formula & case & theory & remark & adsorption energy E$_{ads}$ (negative = exothermic) [eV] & adsorption energy relative to ½ H$_2$ [eV] \\
\hline
atomic H adsorbed on amorphous SiO2 with 2.1 OSiMe3 and 2.1 OH per nm² & coverage 0.69 per nm² & r2SCAN+rVV10 & not checked against measurements; one small patch, and a learned potential made the glass; the surface is metastable, as it has a lower form; at best metastable, as a reacted form is lower in r2SCAN+rVV10 & -0.11 & 2.22 \\